HfTi2CN2 (space group Imm2), (010)-oriented surface, 8.7 Å thick film by RPBE → vacuum work function 2.64 eV
TiN (space group P63/mmc), chlorine on the nitrogen site (Cl(N)), 1/18 substitution by DFT (PBEsol) → electronic density of states near the Fermi level (within about 0.4 eV) 0.407 states/eV per atom
Hf8C5 (space group R-3m), titanium on the hafnium site (Ti(Hf)) (3-fold site), 1/16 substitution by r2SCAN meta-GGA → electronic density of states near the Fermi level (within about 0.4 eV) 0.377 states/eV per atom
Pb6S3SeTe2 (space group P2/m), (110) surface, 7.6 Å film by DFT-LDA → E_vac − E_CBM 4.32 eV